Calculated properties

Al(CH3)2Cl* scission to Al(CH3)2* + Cl* on Al-terminated RuAl (100) precovered by 3.1 C5H5 (Cp) nm⁻², surface cell area 1.61 nm² by RPBE//rev-vdW-DF2 (remark: the barrier may be far too high, as the top wasn't joined to the reactant; any barrier to entering the layer is left out; no saddle, as the path falls straight to the products) -> energy of the proposed path's top relative to the gas-phase reactant 1.44 eV
N2O* dissociation to N2* + O* on N(CH3)2/Mo(110) with 4.5 N(CH3)2 species/nm², surface cell area 1.12 nm² by r²SCAN+rVV10//rev-vdW-DF2 (remark: the same calculation in rev-vdW-DF2 missed its lab check on clean surfaces' barriers; the barrier may be far too high, as the path may not begin at the reactant's lowest pose; the barrier may be far too high, as the top wasn't joined to the reactant; any barrier to entering the layer is left out; no saddle, as the path falls straight to the products) -> energy of the proposed path's top relative to the gas-phase reactant -2.33 eV
surface reaction Ru(dmbd)(CO)3* -> Ru(CO)3* + dmbd* over the (10-15) facet of Ru precovered with 5.9 CO per nm², 1.69 nm² cell, dmbd: 2,3-dimethylbutadiene by optB88-vdW//rev-vdW-DF2 (remark: the same calculation in rev-vdW-DF2 missed its lab check on clean surfaces' barriers; any barrier to entering the layer is left out; no saddle was found on the path) -> energy of the proposed path's top relative to the gas-phase reactant -3.21 eV
the reaction HCl* → Cl* + H* on Si-terminated Mo3Si(110) precovered with 11.8 N per nm², 1.35 nm² cell by rev-vdW-DF2 (remark: this method missed its lab check on clean surfaces' barriers; the layer has a lower arrangement that the search missed; the surface itself rearranges; counts from the reactant's rearranged layer; the top may be too high, as its layer is in a higher form than the reactant's; may include a further rebuilding of the surface; the barrier may be far too high, as the top wasn't joined to the reactant; any barrier to entering the layer is left out; no saddle, as the path falls straight to the products) -> energy of the proposed path's top relative to the gas-phase reactant 0.29 eV